Calculations on a C atom (in C2H5; bonded to 2 H and C, and to 3 Co of the surface) of reacted AlEt3 (split into C4H10Al (on Co) and C2H5 (on Co)) on pristine Co(0001) (coverage 1.19 per nm²) with RPBE ΔSCF on r²SCAN+rVV10 geometries (remark: not checked against measurements; other products may be lower) yield a core-level C 1s binding-energy shift (relative to C bonded to 2 H, C and Al in gaseous AlEt3, after adding the adsorbate-free surface's work function) of -0.33 eV.